Calculated properties

Crystal & Space group & Case & Theory & Remark & Result \\
\hline
the gas-phase dissociative electron attachment e⁻ + In(OH)(Me-amd)2 → In(OH)(Me-amd) + Me-amd⁻ & - & Me-amd: N,N'-dimethylacetamidinato & PBE0-D3(BJ)//ωB97X-D3(BJ) & not checked against measurements & thermochemical reaction threshold ΔE(0 K) 1.56 eV \\
the aqueous cleavage of the Si-Ge bond of SiH(GeH3)2-GeH3 (a cluster model of SiGe) by water (helped by NH3) & - & 3 further explicit waters, etchant at 1 mol/L, an alternative to the lowest path found, associative path & LC-ωPBE-D3(BJ)/SMD//B3LYP-D4 & this method missed its lab check; rough, as a constrained structure stands in for a saddle; a structure keeps a stray imaginary mode; ωB97M-V's barriers for Ge and SiGe are far above those from measured etch rates & Gibbs free energy of activation ΔG‡ at 25 °C for the greatest climb from the reactants or any previously reached minimum 98.5 kJ/mol \\
c-In2O3 & - & substitutional phosphorus impurity at the oxygen site (PO), charge +2, spin 1/2, about C1 symmetry, nucleus: O with 4 In at 2.13 to 2.24 Å, 3.55 Å from the atom with the most spin & HSE06 & this charge is never the stable one & ¹⁷O A_iso -11.0 MHz; axial component of the ¹⁷O hyperfine tensor, (A∥ − A_iso)/2 -5.06 MHz; quadrupolar coupling constant χ of oxygen-17 1.63 MHz; η_EFG 0.41; integrated spin magnetization in the atom's Voronoi volume 0.033 electrons; PAW-sphere s spin population of the atom 0.002 electrons \\
added Ir atom in a-GeSe2 & - & charge state -1, EF at midgap, averaged over the lowest-energy site of each cell & DD-PBE0 on r²SCAN geometries & not checked against measurements; a learned potential made the glass; the guest binds to a flaw of the glass in some cells & solution energy with a gas-phase Ir atom as reference -7.25 eV \\
monoclinic HfO2(010) between TiN(001) electrodes with 7.5 more O per nm² & - & O atom (bonded to 3 Hf at 2.03 to 2.08 Å; 0.2 Å from the defect's centre; 4.2 Å into the monoclinic HfO2(010) from the electrode's outer plane) at an O vacancy (4.1 Å into the monoclinic HfO2(010) from the electrode's outer plane) in a stack & r²SCAN ΔSCF & atoms' shifts narrowly missed their lab check; one small model of the interface; includes a wider rearrangement of the stack; atoms move off their sites; the defect has rebonded away from its first site; a lower structure may be missing; the shift's zero is unsure by a few tenths of an eV & O 1s CLS vs. the average BE 3–5.5 Å from the metal in defect-free m-HfO2(010) 0.01 eV \\
initially bare NbN(100), after replacing 5.2 N per nm² by 3 F each & - & reaction N(surface) + 3/2 F2(g) → 3 F(surface) + 1/2 N2(g), 0.78 nm² cell & RPBE//r²SCAN+rVV10 & not checked against measurements; a rebuilt layer, which a real surface needn't reach; the slab may be too thin & mean reaction energy between zero coverage and this coverage -9.79 eV \\
Ruddlesden–Popper (RP) compound Ba4Hf3O10 & - & (001)-oriented film under 0% biaxial strain, space group I4/mmm & r²SCAN+rVV10 & not checked against measurements & elastic strain energy relative to the stress-free state 0.0 meV per formula unit; in-plane stress (σxx + σyy)/2 (tensile positive) 0.0 GPa \\
α-cristobalite SiO2(101) with 4.9 single silanols per nm² & - & band of the antisymmetric Si-C stretch of CH3 bonded to Si (mixed with the rock of CH3 bonded to Si; one mode per cell) at the reacting site before the step O-SiMe3* + GaMe3 → O-GaMe2* + SiMe4 (earlier: SiMe3(NMe2) binds at O-H and loses NMe2 as HNMe2), 1.6 nm² cell & rev-vdW-DF2 & such values missed their lab check in r2SCAN+rVV10; less sure, as it couples to atoms that were held & vibrational frequency in the harmonic approximation 678 1/cm \\
fluorinated monoclinic HfO2(-111), with 18.3 F per nm² & - & ligand transfer F* + SnCl2 → Cl* + SnFCl, which hands Cl to a top Hf atom (originally bonded to 5 F and 3 O), 1.31 nm² cell & r²SCAN+rVV10 & the saddle covers only part of the step; the starting site has a lower form; the surface is metastable, as it has a lower form & atomic charge of the reacting Hf atom at the transition state from Bader analysis 2.81 e; atomic charge of the reacting F atom at the transition state from Bader analysis -0.77 e; atomic charge of the reacting Sn atom at the transition state from Bader analysis 1.43 e; atomic charge of the reacting Cl atom at the transition state from Bader analysis -0.65 e \\
Si0.5Ge0.5 (100) with each dimer carrying OH on its Si atom and H on its Ge atom, alternating from one side of the row to the other & - & reaction O-H* + SiH3(NiPr2) → O-SiH3* + HNiPr2 (first ligand exchange), 1.22 nm² surface cell & HSE06-D3(BJ)//r²SCAN+rVV10 & not checked against measurements; one random arrangement of the alloy & adsorption energy of the reactant before it reacts (negative values mean binding) -0.77 eV; energy of reaction between isolated reactants and isolated products -0.89 eV; E_rxn with the gaseous product still adsorbed, relative to the separated reactants -1.27 eV; desorption energy E_des (gaseous product) 0.38 eV \\
wurtzite AlN & P63mc & Mg on Al's site next to Zn on Al's site, in its lowest form at each charge & r2SCAN & the spin is unsure; one charge would lose its carrier to a band; not checked against measurements & transition level ε(+1/0) measured from the VBM -0.07 eV; pressure coefficient of the energy separation from the VBM up to the (+1/0) level -3 meV/GPa; pressure coefficient of EC − ε(+1/0) 45 meV/GPa \\
Au(111) + 20.6 O/nm² (adsorbed on the bare surface) & - & reaction O(g) → O(surface), 0.87 nm² surface cell & r²SCAN+rVV10 & this method missed its lab check; a rebuilt layer, which a real surface needn't reach & mean reaction energy between zero coverage and this coverage -3.01 eV \\
gaseous GaMe2(OEt) & - & name: ethoxodimethylgallium & G0W0@ωB97X-D3(BJ)//ωB97X-D3(BJ) & not checked against measurements & vertical ionization energy from occupied level 14 (counted from the HOMO, degenerate levels as one) 25.8 eV; vertical ionization energy from occupied level 15 (counted from the HOMO, degenerate levels as one) 29.9 eV \\
Pd migration in bulk fcc Ir & - & - & RPBE & the same calculation in r2SCAN missed its lab check & energy of Pd in the substitutional position above its ground-state configuration there 0.00 eV; energy of the Pd_Ir–V_Ir pair relative to the most stable Pd state there 1.47 eV \\
NbOI2 monolayer (NbOI2 structure type) & - & εxx = εyy = -1%, uniform P → −P switching in a fixed cell & HSE06 on r²SCAN+rVV10 geometries & not checked against measurements; not at this method's own saddle & switching barrier 6.10 meV per 8-atom cell \\
the fcc Ir(111) / about 10 Å of melt-quenched Ti3SiN4 / fcc Ir(111) junction & - & the lowest in energy of 3 small samples, listed from the bottom up, close-packed rows parallel, the two leads aligned & r2SCAN & a learned potential made the glass; the film has at least partly crystallized & average Bader charge of Ti atoms in the interlayer 1.90 e; average Bader charge of N atoms in the interlayer -1.80 e; average Bader charge of Si atoms in the interlayer 2.76 e \\